First-principles data

WAu3 (No. 225) / PBEsol (remark: doubtful: the cell and its end members may not have kept one structure) / alloy formation energy referenced to the Im-3m phases of tungsten and gold: 501.2 meV/atom
W5Au3 (No. 229) / EAM (force field) (remark: doubtful: the cell and its end members may not have kept one structure) / alloy formation energy referenced to the Im-3m phases of tungsten and gold: 539.3 meV/atom